- triclinic FrBrCl₃ in P1, neutral antisite Br on the Cl sublattice (Br_{Cl}) (site 4 of 6), supercell size: 30 atoms: r2SCAN0 computed largest gap near EF 4.614 eV, computed E_LUMO − E_HOMO 4.614 eV